First-principles data

When a Br atom (bonded to H) of gaseous hydrogen bromide (HBr) (isolated molecule) is calculated with r²SCAN+rVV10, the Br-H bond distance is 1.42 angstrom.